DFT results

Pt$_3$Au$_2$Ag in Amm2 by PBEsol => bulk modulus K 216 GPa
LiGeSiN$_3$ in Cm by PET-OMAD-S (machine-learned potential) => bulk modulus K 138 GPa
In$_3$Al$_2$P$_3$As$_2$ in R3m by PET-MAD-S 1.6 (machine-learned potential) => bulk modulus K 66 GPa
TaSiC$_2$ in P6$_3$mc by SevenNet-l3i5 (machine-learned potential) => bulk modulus K 199 GPa
YScAl4N6 in Cm by PET-MAD-S 1.6 (machine-learned potential) => bulk modulus K 164 GPa
Mg3Cu2Ag3 in C222 by EAM (force field) (remark: doubtful: it relaxed to a cell whose proportions differ from the given one's by over 8%) => bulk modulus K 84 GPa
BN in F-43m by PBEsol => bulk modulus K 387 GPa; vs experiment: bulk modulus 382 GPa (zincblende, angle-dispersive XRD)
Ge by PBE => bulk modulus K 59 GPa; vs experiment: bulk modulus 77 GPa (diamond structure, single crystal)
Ag2NiSn in P4/nmm by PBEsol => bulk modulus K 120 GPa
Ga$_{12}$Te$_9$SeS$_2$ in P31m by PET-MAD-S 1.6+D3(BJ) (machine-learned potential) => bulk modulus K 28 GPa
CsTlPb$_2$Br$_6$ in Pmn2$_1$ by PET-OMAD-S (machine-learned potential) => bulk modulus K 16 GPa
HfZr$_3$N$_4$ in Pm-3m by PBEsol => bulk modulus K 276 GPa
cubic ZrOS by PBE => bulk modulus K 131 GPa
HfZr2TiSi4 in Pm by MACE-MPA-0 (machine-learned potential) => bulk modulus K 155 GPa
HfZrN$_2$ in P4/mmm by r²SCAN => bulk modulus K 277 GPa
SrCa$_2$PbO in P4/mmm by PBEsol => bulk modulus K 53 GPa
MnFeAlGaF$_{10}$ in Cm by PBE => bulk modulus K 91 GPa
Al$_6$AsP$_2$Sb$_3$ in Cm by SevenNet-l3i5 (machine-learned potential) => bulk modulus K 58 GPa
InAs by PBE => bulk modulus K 49 GPa; vs experiment: bulk modulus 58 GPa (300 K)
CdZnSSe in P3m1 by PET-OMAD-S (machine-learned potential) => bulk modulus K 59 GPa
AuCu$_2$AsSeS$_3$ in Cm by PET-OMat-S (machine-learned potential) => bulk modulus K 64 GPa
SrCa4La3 in Im-3m by PBE => bulk modulus K 24 GPa
cooperite (PtS) by MACE-MPA-0 (machine-learned potential) => bulk modulus K 120 GPa
Bi$_3$SbSeS$_2$Te$_3$ in Cm by PET-MAD-S 1.6+D3(BJ) (machine-learned potential) => bulk modulus K 30 GPa
In$_3$Ga$_2$P$_4$As in Imm2 by PBEsol => bulk modulus K 70 GPa
CoAuAl$_3$ in P3m1 by PET-OMat-S (machine-learned potential) => bulk modulus K 123 GPa
Ga$_5$P$_2$Sb$_3$ in Imm2 by PET-MAD-S 1.6 (machine-learned potential) => bulk modulus K 58 GPa
HfSn$_2$S$_5$Se in Cm by PET-OMAD-S+D3(BJ) (machine-learned potential) => bulk modulus K 42 GPa
TaVC in P3m1 by MACE-MPA-0 (machine-learned potential) => bulk modulus K 248 GPa
InGa$_2$AsP$_2$ in P4mm by PET-OMAD-S (machine-learned potential) => bulk modulus K 67 GPa
CdZn$_5$S$_3$Se$_3$ in P3m1 by MACE-MPA-0+D3(BJ) (machine-learned potential) => bulk modulus K 66 GPa
NbRu2Al in P4/mmm by PET-MAD-S 1.6 (machine-learned potential) => bulk modulus K 207 GPa